Computed values

Calculations on Sn4S5Te3 (space group Pm) with PBE+D3(BJ) yield a ρ of 5.486 g cm⁻³, an average nearest-neighbor distance of 2.691 Å, a cell length a of 6.593 Å, a length of lattice vector b of 3.791 Å, a cell length c of 12.33 Å and an interaxial angle β in the conventional cell of 90.22 deg. With PBE+D3(BJ), we obtain for monoclinic Nb2Pt2SSe7 (space group #6) a ρ of 7.906 g cm⁻³, an average nearest-neighbor distance of 2.502 Å, a cell length a of 6.032 Å, a length of lattice vector b of 3.543 Å, a cell length c of 11.41 Å and an interaxial angle β in the conventional cell of 90.67 deg. With DFT (PBEsol), we obtain for monoclinic Hg2AlIn3Se8 (space group #5) a ρ of 6.013 g cm⁻³, an average nearest-neighbor distance of 2.543 Å, a cell length a of 8.319 Å, a length of lattice vector b of 11.21 Å, a cell length c of 8.320 Å and an interaxial angle β in the conventional cell of 90.00 deg. With DFT (PBE), we obtain for monoclinic Zn2InGa3O8 (space group #8) a ρ of 5.940 g cm⁻³, an average nearest-neighbor distance of 1.985 Å, a cell length a of 17.52 Å, a length of lattice vector b of 3.288 Å, a cell length c of 5.692 Å and an interaxial angle β in the conventional cell of 96.49 deg. Calculations on TiFeCo2 (space group Fm-3m) with DFT (PBEsol) yield a ρ of 7.829 g cm⁻³, an average nearest-neighbor distance of 2.481 Å, a cell length a of 5.729 Å, an average distance between Ti and its 8 nearest neighbours of 2.481 Å and an average distance between Fe and its 8 nearest neighbours of 2.481 Å. With DFT (PBEsol), we obtain for monoclinic Mn3VIn2B4 (space group #8) a ρ of 7.707 g cm⁻³, an average nearest-neighbor distance of 2.068 Å, a cell length a of 5.799 Å, a length of lattice vector b of 5.854 Å, a cell length c of 6.370 Å and an interaxial angle β in the conventional cell of 103.2 deg. With DFT (PBEsol), we obtain for orthorhombic SnCaZn2Hf4O12 (space group #71) a ρ of 8.133 g cm⁻³, an average nearest-neighbor distance of 2.091 Å, a cell length a of 7.793 Å, a length of lattice vector b of 7.873 Å, a cell length c of 7.956 Å and an average distance between Zn and its 4 nearest neighbours of 2.063 Å. Calculations on monoclinic Na2Sb2Te3Se (space group #6) with DFT (PBEsol) yield a ρ of 5.300 g cm⁻³, an average nearest-neighbor distance of 2.993 Å, a cell length a of 7.426 Å, a length of lattice vector b of 4.295 Å, a cell length c of 7.781 Å and an interaxial angle β in the conventional cell of 108.4 deg. With DFT (PBEsol), we obtain for rhombohedral Pt3TeSe3S2 (space group #146) a ρ of 9.293 g cm⁻³, an average nearest-neighbor distance of 2.470 Å, a cell length a of 6.469 Å, a cell length c of 14.99 Å, an average distance between Se and its 3 nearest neighbours of 2.513 Å and an average distance between Te and its 3 nearest neighbours of 2.639 Å. Calculations on rhombohedral Ca3SnTa4O14 (space group #166) with DFT (PBEsol) yield a ρ of 6.873 g cm⁻³, an average nearest-neighbor distance of 2.055 Å, a cell length a of 7.421 Å, a cell length c of 18.04 Å, an average distance between Ca and its 2 nearest neighbours of 2.253 Å and an average distance between Sn and its 2 nearest neighbours of 2.307 Å. With r2SCAN meta-GGA, we obtain for tetragonal ZrTiCo2Sb2 (space group #115) a ρ of 7.826 g cm⁻³, an average nearest-neighbor distance of 2.575 Å, an average distance between Ti and its 4 nearest neighbours of 2.557 Å and an average distance between Zr and its 4 nearest neighbours of 2.611 Å. With DFT (PBE), we obtain for orthorhombic In4Ga2PNAs4 (space group #21) a ρ of 5.329 g cm⁻³, an average nearest-neighbor distance of 2.400 Å, a cell length a of 5.804 Å, a length of lattice vector b of 17.43 Å, a cell length c of 5.811 Å and an average distance between P and its 4 nearest neighbours of 2.604 Å. With PBE+D3(BJ), we obtain for monoclinic Hf3S3Te2Se (space group #12) a ρ of 7.332 g cm⁻³, an average nearest-neighbor distance of 2.646 Å, a cell length a of 6.387 Å, a length of lattice vector b of 11.06 Å, a cell length c of 12.39 Å and an interaxial angle β in the conventional cell of 90.03 deg. With r2SCAN meta-GGA, we obtain for YLuNi2Sb2 (space group P-4m2) a ρ of 8.383 g cm⁻³, an average nearest-neighbor distance of 2.713 Å, an average distance between Lu and its 4 nearest neighbours of 2.702 Å and an average distance between Y and its 4 nearest neighbours of 2.736 Å. With DFT (PBEsol), we obtain for monoclinic lithium tantalate (LiTaO3) (space group #12) a ρ of 6.590 g cm⁻³, an average nearest-neighbor distance of 1.985 Å, a cell length a of 5.053 Å, a length of lattice vector b of 9.564 Å, a cell length c of 5.046 Å and an interaxial angle β in the conventional cell of 102.9 deg. When LiTaO3 (trigonal (3m), R3c) is measured, the density is 7.46 g/cm³ (single crystal). With DFT (PBEsol), we obtain for cubic Sn3PbF8 (space group #221) a ρ of 6.025 g cm⁻³, an average nearest-neighbor distance of 2.515 Å, a cell length a of 5.820 Å, an average distance between Pb and its 8 nearest neighbours of 2.544 Å and an average distance between Sn and its 8 nearest neighbours of 2.512 Å.